DFT results

| Compound | Symmetry | System | Functional | Remark | Result |
|---|---|---|---|---|---|
| NbReSi | P-62m | (10-10) surface, 11.8 Å film | r2SCAN meta-GGA | - | DOS within ~0.2 eV of E$_{F}$ 0.434 states/eV per atom |
| monoclinic HfTiS$_{2}$Se$_{2}$ | Pm | 2D sheet, 2-layer slab | GGA-PBEsol | doubtful | DOS within ~0.2 eV of E$_{F}$ 0.122 states/eV per atom |
| trigonal HfTe$_{2}$ | P$\bar{3}$m1 | 2D sheet, 4-layer slab | DFT-LDA | - | DOS within ~0.2 eV of E$_{F}$ 0.300 states/eV per atom |
| monoclinic AgIn(100) surface | C2/m | slab thickness = 12.0 Å | WC | doubtful | DOS within ~0.2 eV of E$_{F}$ 0.346 states/eV per atom |
| TiMo | - | slab model of the (010) surface, parent-cubic {110} orientation, thickness of about 12 Å, with replacement of the outermost titanium by aluminum | r2SCAN meta-GGA | - | DOS within ~0.2 eV of E$_{F}$ 0.888 states/eV per atom |
| Al3In | I4/mmm | - | GGA-PBEsol | - | DOS within ~0.2 eV of E$_{F}$ 0.405 states/eV per atom; mean carrier speed at the Fermi energy 14.42 10⁵ m/s |
| tetragonal RuO$_{2}$(001) surface | P4$_{2}$/mnm | slab thickness = 6.2 Å | r2SCAN meta-GGA | - | DOS within ~0.2 eV of E$_{F}$ 0.574 states/eV per atom |
| trigonal MnFeNi(11$\bar{2}$0) surface | P3m1 | slab thickness = 4.9 Å | GGA-PBEsol | doubtful | DOS within ~0.2 eV of E$_{F}$ 1.750 states/eV per atom |
| Zr6CN5 | C2/m | (100) surface, 4.8 Å film | DFT-LDA | - | DOS within ~0.2 eV of E$_{F}$ 0.458 states/eV per atom |
| tetragonal AuIn$_{2}$ | P4/nmm | - | GGA-PBEsol | - | DOS within ~0.2 eV of E$_{F}$ 0.389 states/eV per atom |
| tetragonal TiNbRu$_{2}$ | P4/mmm | - | RPBE | - | DOS within ~0.2 eV of E$_{F}$ 0.751 states/eV per atom |
| tetragonal Ta$_{2}$Si(101) surface | I4/mcm | slab thickness = 3.9 Å | GGA-PBE | - | DOS within ~0.2 eV of E$_{F}$ 0.872 states/eV per atom |